First-principles data

compound, space group, method, formation energy [eV/atom]
GaNiSc, Pnma, r2SCAN meta-GGA, -0.7